Calculations on theophrastite (H$_{2}$NiO$_{2}$) (biaxial ε$_{∥}$ = +1.5%, (0001) plane) with vdW-DF-C09 yield a magnetization M of 0.40 μB/atom. With PBEsol, we obtain for Ca2RuTaO6 (P4/mmm) (on the lattice of Sr2RuTaO6) a magnetization M of 0.10 μB/atom.